{"compound": "the reaction CH3OH* → CH3* + OH* on Rh(111) precovered with 1.3 acac per nm²", "system": "1.57 nm² cell, acac: acetylacetonate", "method": "RPBE//rev-vdW-DF2", "activation barrier relative to the adsorbed reactant [eV]": 2.09, "reverse activation barrier from the separately adsorbed products [eV]": 1.84, "ETS − E(gas-phase reactant) [eV]": 2.02}
{"compound": "clean AlAs(110)", "system": "neutral Mg atom on Al's site, 1.36 nm² cell", "method": "HSE06-D3(BJ)//r2SCAN+rVV10", "remark": "r2SCAN+rVV10 missed its lab check; its electronic state is in doubt; may include the trapping of the dopant's carrier", "surface segregation energy from the 6th atomic layer, negative if favorable [eV]": -0.85, "E(layer 2) − E(layer 6) [eV]": -0.33, "ΔE_seg from layer 6 to layer 3, negative when the atom prefers layer 3 [eV]": -0.06, "E(layer 4) − E(layer 6) [eV]": -0.02}